Computed values

When an O atom (bonded to 3 In; 4.00 Å from the defect) at interstitial H (charge -1; as a hydroxyl; nearest metals Zn at 2.5 Å, Zn at 2.5 Å, In at 2.6 Å, In at 2.9 Å and In at 3.0 Å) in In-Ga-Zn oxide (amorphous, 4:2:3 metal atomic ratio) is calculated with r2SCAN meta-GGA (remark: not checked against measurements; a learned potential made the glass; it may ionize in a larger cell; metals trap two of the electrons, and in HSE06 such forms are almost never as stable as charge +1; without the cell's charged background, about 0.2 eV higher per unit of positive charge; with the core hole its sign may differ), the initial-state contribution to the O 1s binding energy shift from the average over O atoms in the defect-free film is -0.42 eV and the initial-state O 1s core-level shift (CLS) from the same atom's binding energy in the pristine structure is -0.35 eV. We ran r2SCAN meta-GGA on an O atom (bonded to 1 In and 2 Ga; 3.37 Å from the defect) at an O vacancy (charge 0; the missing O was bonded to 3 In and 1 Ga; nearest metals In at 1.6 Å, In at 2.2 Å, In at 2.5 Å, Ga at 2.6 Å and Zn at 3.4 Å) in reduced-density amorphous InGaZnO4 (ρ = 4.75 g cm⁻³) (remark: not checked against measurements; a learned potential made the glass; with the core hole its sign may differ) and found that its initial-state contribution to the O 1s binding energy shift from the average over O atoms in the defect-free film is -0.23 eV and its initial-state O 1s core-level shift (CLS) from the same atom's binding energy in the pristine structure is -0.06 eV. When an O atom (bonded to 1 In and 2 Zn; 2.95 Å from the defect) at interstitial H (charge -1; as H on metal; nearest metals Zn at 1.7 Å, In at 1.9 Å, Zn at 3.2 Å, Ga at 3.3 Å and Ga at 3.3 Å) in In-Ga-Zn oxide (amorphous, 1:1:2 metal atomic ratio) is calculated with r2SCAN meta-GGA (remark: not checked against measurements; a learned potential made the glass; usually not the lowest form at this charge; without the cell's charged background, about 0.2 eV higher per unit of positive charge; with the core hole its sign may differ), the initial-state contribution to the O 1s binding energy shift from the average over O atoms in the defect-free film is -0.48 eV and the initial-state O 1s core-level shift (CLS) from the same atom's binding energy in the pristine structure is 0.05 eV. When an O atom (bonded to 3 In and 1 Zn; 3.76 Å from the defect) at interstitial H (charge -1; as H on metal; nearest metals In at 1.9 Å, In at 2.1 Å, In at 2.9 Å, In at 3.0 Å and Zn at 3.4 Å) in amorphous In-Ga-Zn oxide (In:Ga:Zn = 4:1:1) is calculated with r2SCAN meta-GGA (remark: not checked against measurements; a learned potential made the glass; usually not the lowest form at this charge; without the cell's charged background, about 0.2 eV higher per unit of positive charge; with the core hole its sign may differ), the initial-state contribution to the O 1s binding energy shift from the average over O atoms in the defect-free film is 0.13 eV and the initial-state O 1s core-level shift (CLS) from the same atom's binding energy in the pristine structure is 0.05 eV. We ran r2SCAN meta-GGA on an O atom (of a hydroxyl; neighbours Zn at 1.92 Å (which has 4 O), Zn at 2.07 Å (4 O), Zn at 2.09 Å (4 O); H at 0.997 Å; 1.0 Å from the defect) at interstitial H (charge +1; as a hydroxyl; nearest metals Zn at 2.3 Å, Zn at 2.4 Å, Zn at 2.5 Å, Zn at 2.7 Å and Zn at 3.0 Å) in Ga-Zn-O in the amorphous phase (Ga:Zn at. ratio 1:5) (remark: not checked against measurements; a learned potential made the glass; without the cell's charged background, about 0.2 eV higher per unit of positive charge; with the core hole its sign may differ) and found that its initial-state contribution to the O 1s binding energy shift from the average over O atoms in the defect-free film is 1.03 eV and its initial-state O 1s core-level shift (CLS) from the same atom's binding energy in the pristine structure is 1.33 eV. We ran r2SCAN meta-GGA on an O atom (bonded to 3 In; 3.94 Å from the defect) at interstitial H (charge -1; as H on metal; nearest metals In at 1.9 Å, In at 2.2 Å, In at 2.6 Å, In at 3.2 Å and In at 3.3 Å) in amorphous In-Ga-Zn oxide (In:Ga:Zn = 10:1:1) (remark: not checked against measurements; a learned potential made the glass; usually not the lowest form at this charge; without the cell's charged background, about 0.2 eV higher per unit of positive charge; with the core hole its sign may differ) and found that its initial-state contribution to the O 1s binding energy shift from the average over O atoms in the defect-free film is -0.18 eV and its initial-state O 1s core-level shift (CLS) from the same atom's binding energy in the pristine structure is -0.16 eV. We ran r2SCAN meta-GGA on an O atom (neighbours Ga at 1.84 Å (which has 4 O), In at 2.20 Å (6 O), In at 2.32 Å (6 O), In at 2.40 Å (5 O)) in In-Ga-Zn oxide (amorphous, 2:2:1 metal atomic ratio) (defect-free, melt-quenched sample 3) (remark: not checked against measurements; a learned potential made the glass) and found that its initial-state contribution to the O 1s binding energy shift from the average over O atoms in the defect-free film is 0.23 eV. We ran r2SCAN meta-GGA on an O atom (bonded to 1 Ga and 2 Zn; to 2 Ga and 2 Zn without the defect; 3.23 Å from the defect) at an O vacancy (charge +2; the missing O was bonded to 2 Ga and 1 Zn; nearest metals Zn at 2.6 Å, Ga at 2.9 Å, Ga at 3.0 Å, Ga at 3.1 Å and Ga at 3.2 Å) in Ga-Zn-O in the amorphous phase (Ga:Zn at. ratio 2:1) (remark: not checked against measurements; a learned potential made the glass; without the cell's charged background, about 0.2 eV higher per unit of positive charge; with the core hole its sign may differ) and found that its initial-state contribution to the O 1s binding energy shift from the average over O atoms in the defect-free film is -0.05 eV and its initial-state O 1s core-level shift (CLS) from the same atom's binding energy in the pristine structure is -0.11 eV.